{"compound": "ScCd3AlO6", "space_group": "R3m", "method": "r2SCAN", "atomic volume [Å^3/atom]": 13.3}